{"compound": "TaB2", "space_group": "No. 191", "system": "F bound to the Ta vacancy, F next to 1 B, host B displaced off the lattice sites, including the vacancy's formation, F taken from HF with release of H2, removed Ta referred to the pure element", "method": "PBEsol on rescaled r2SCAN geometries", "remark": "not checked against measurements; the real crystal is probably full of vacancies, unlike this ideal one", "solution energy (without zero-point energy) [eV]": 3.13, "solution energy (with zero-point energy from r2SCAN) [eV]": 3.11}
{"compound": "α-Al2O3", "system": "Mo at an interstitial site, net spin 2 μB at charge +2 and 1 μB at charge +1", "method": "HSE06", "remark": "from an extrapolated curve; such barriers missed their lab check, and real ones can be far lower", "classical capture barrier from the configuration-coordinate curves (electron capture at charge +2) [eV]": 0.84}